Q: What does HSE06 with spin-orbit coupling where it matters, over all directions give for tetragonal Sr3Cu2Sc2O5S2 (space group I4/mmm)?
A: The electron band mass is 0.41 m_0.

Q: What does HSE06 with spin-orbit coupling where it matters, over all directions give for scheelite-type AgTcO4 (space group I41/a)?
A: The electron band mass is 1.40 m_0.

Task: estimate the r²SCAN+rVV10 result for monoclinic Ba2Ho(BO3)2Cl (space group P21/m).
Answer: electron band mass 1.06 m_0

Q: What does r²SCAN, without spin-orbit coupling, over all directions give for gamma-PbGe4O9?
A: The electron band mass is 2.18 m_0.

Task: estimate the HSE06 with spin-orbit coupling where it matters, over all directions result for Ruddlesden-Popper Ba2SnO4 (space group I4/mmm).
Answer: electron band mass 0.39 m_0

Task: estimate the r²SCAN, without spin-orbit coupling, over all directions result for tetragonal Al2SiSe (space group I-42d).
Answer: electron band mass 0.43 m_0

Q: What does HSE06 with spin-orbit coupling where it matters, over all directions give for Ca2GeO4 (space group Pnma)?
A: The electron band mass is 0.47 m_0.

Q: What does HSE06 with spin-orbit coupling where it matters, over all directions give for SrMg2Sb2 (space group P-3m1) (carriers: electrons)?
A: The electron band mass is 0.31 m_0.

Task: estimate the r²SCAN+rVV10 result for Mg4VO5 (space group I4/m).
Answer: electron band mass 0.39 m_0

Task: estimate the HSE06 with spin-orbit coupling where it matters, over all directions result for tetragonal PbTiO4 (space group I41md) (carriers: electrons).
Answer: electron band mass 0.40 m_0

Task: estimate the HSE06 with spin-orbit coupling where it matters, over all directions result for In2Si2O7 (space group C2/m) (carriers: electrons).
Answer: electron band mass 0.39 m_0

Task: estimate the r²SCAN+rVV10 result for rhombohedral Cu3VTe3Se (space group R3m).
Answer: electron band mass 2.05 m_0

Task: estimate the HSE06 with spin-orbit coupling where it matters, over all directions result for Be7HgSi8As4P12 (space group P1) (carriers: electrons).
Answer: electron band mass 0.44 m_0

Q: What does r²SCAN+rVV10 give for monoclinic KLaW2O8 (space group C2/m)?
A: The electron band mass is 6.48 m_0.

Q: What does r²SCAN+rVV10, without spin-orbit coupling, over all directions give for rhombohedral YAg3Te3 (space group R-3)?
A: The electron band mass is 0.36 m_0.

Q: What does HSE06 with spin-orbit coupling where it matters, over all directions give for monoclinic GaV3O9 (space group C2/c)?
A: The electron band mass is 4.07 m_0.

Q: What does r²SCAN+rVV10 give for monoclinic BeP2 (space group C2/c)?
A: The electron band mass is 0.47 m_0.

Q: What does HSE06 with spin-orbit coupling where it matters, over all directions give for orthorhombic ScGaN2 (space group Pmc21)?
A: The electron band mass is 0.31 m_0.

Q: What does r²SCAN+rVV10, without spin-orbit coupling, over all directions give for tetragonal CaZnSe2 (space group P-4m2)?
A: The electron band mass is 0.22 m_0.

Q: What does HSE06 with spin-orbit coupling where it matters, over all directions give for LaCO (space group C2/m)?
A: The electron band mass is 1.57 m_0.

Task: estimate the r²SCAN+rVV10 result for LiBeBO3 (space group P-1).
Answer: electron band mass 0.65 m_0

Q: What does r²SCAN+rVV10 give for rhombohedral Li4Hf3S8 (space group R-3m)?
A: The electron band mass is 0.69 m_0.

Q: What does r²SCAN, without spin-orbit coupling, over all directions give for hexagonal Al4SiC4 (space group P63mc)?
A: The electron band mass is 0.34 m_0.

Q: What does r²SCAN+rVV10, without spin-orbit coupling, over all directions give for ZnBeSe2 (space group I-42d)?
A: The electron band mass is 0.38 m_0.